Computed values

* Sn₅O₆ (P2₁/c), uniaxial strain ∥ [001]: -1%: PBE+D3(BJ) distance from Sn to its farthest first-shell neighbor 2.156 Å, ⟨ε⊥⟩ 0.402 %
* dihafnium nitride (P4₂/mnm): DFT-PBEsol cell volume per atom 15.0 A^3/atom
* rock salt titanium monocarbide, (001)-plane biaxial strain: +0.75%: MEAM (force field) (remark: without LO-TO splitting) top zone-centre optical mode 712 cm-1
* hafnium orthosilicate (Cmmm), +2.4% biaxial strain in (001), no Poisson relaxation: DFT-HSE06 calculated lowest direct band-gap energy E_dir 3.298 eV
* Hf3ZrO8 (P4/mmm): DFT-PBE (remark: doubtful) CBM effective mass 0.96 m_e
* germanium(IV) sulfide (Ibam), (001)-plane biaxial strain: -2.4%: r2SCAN+D3(BJ) distance from Ge to its farthest first-shell neighbor 2.226 Å, out-of-plane strain normal to (001) 0.079 %
* cadmium selenide (Fm3̄m): rSCAN total energy per atom referenced to the wurtzite (B4) structure 111.9 meV per atom
* AlWN₂ (P3m1), (0001)-plane biaxial strain: +3%: DFT-PBE cell volume per atom 11.8 A^3/atom
* ScAl3O6 (R3): DFT (LDA) (remark: doubtful: it includes the strain energy of another functional's geometry) formation enthalpy -3.60 eV/atom
* GaIn₂ScO₆ (P6̄m2): MACE-MPA-0 (machine-learned potential) Voigt–Reuss–Hill shear modulus 63.38 GPa, Young's modulus (Voigt–Reuss–Hill average) 166.9 GPa, stiffness matrix element C11 240.2 GPa, stiffness matrix element C12 140.6 GPa, stiffness matrix element C13 95.58 GPa, stiffness matrix element C33 228.6 GPa
* HfSnSiO₆ (P2): HSE06@PBE calculated lowest direct band-gap energy E_dir 5.254 eV
* AlSc₅N₆ (C2/m), (001)-plane biaxial strain: -1%: DFT-PBE (remark: doubtful: the gap is so narrow that the bands may be crossed or inverted) calculated bandgap 0.10 eV
* Sn₆Mn₆Mg (P6/mmm), treated as non-magnetic: DFT-PBE ΔE vs. FM start 496.8 meV per Mn atom
* Sc2In3Ga3O12 (R3), on the lattice of Sc2Al3In3O12: RPBE (remark: doubtful) directional harmonic mean hole mass ⟨1/mh*⟩⁻¹ 2.422 m_e
* Ti₂ZrBa₃O₉ (P4/mmm), under +4.5% shear between [100] and [001]: DFT-PBE CBM effective mass 0.62 m_e
* SnSi₄C₅ (I4̄m2): MACE-MPA-0 (machine-learned potential) bulk modulus B 195 GPa
* SiO2 (I-4m2): MACE-MPA-0 (machine-learned potential) formation enthalpy -2.95 eV/atom [expt.: SiO2 (alpha quartz, P3121): formation enthalpy = -910.94 kJ/mol, or -3.1471 eV/atom]
* In₂ScYN₄ (Pmm2): PET-OMat-S (machine-learned potential) bulk modulus B 158 GPa
* Ge₅SiN₈ (Pm), 20 GPa: DFT-PBE lattice constant a 7.788 Å, lattice constant b 3.004 Å, c lattice constant 7.832 Å, density 5.311 g/cm3, ⟨dNN⟩ 1.783 Å, shortest Ge nearest-neighbour distance 1.801 Å
* LaYAl2O6 (I-42m), -4.5% uniaxial strain along [001], other dimensions held: DFT-r2SCAN CBM effective mass 0.60 m_e
* Sn₂CO₂, atomically thin sheet: HSE06@PBE calculated bandgap 2.13 eV
* trigonal selenium, (0001)-plane biaxial strain: -2.4%: PBE+D3(BJ) (remark: without LO-TO splitting) top zone-centre optical mode 198 cm-1 [expt.: unstrained Se (trigonal, P3121): highest zone-centre phonon = 237 cm⁻¹ (A1 mode, Raman scattering)]
* cubic strontium hafnate: rSCAN (remark: doubtful) directional harmonic mean hole mass ⟨1/mh*⟩⁻¹ 1.242 m_e
* Mg₄S₂SeTe (P3m1): DFT-PBE static dielectric constant ε0 7.5